Crystal, Space group, Functional, Lowest optical phonon frequency at Γ (imaginary shown as negative) [cm-1]
LiGa2, Fm-3m, RPBE, 97.86